Task: estimate the r2SCAN+rVV10 result for AlMe2Cl adsorbed on bare θ-TaN(0001), ending in Ta (coverage 1.12 per nm², intact) (remark: the surface is metastable, as it has a lower form; at best metastable, as a reacted form is lower in r2SCAN+rVV10).
Answer: largest change in C-H bond length on adsorption 0.038 Å

Q: What does r2SCAN+rVV10 give for HfCp2Me2 adsorbed on bare β-Mo2N(001) (undissociated, 0.69 molecules/nm²) (remark: partly dissociated, with a bond stretched by over 18%; the surface is metastable, as it has a lower form)?
A: The largest change in C-H bond length on adsorption is 0.060 Å.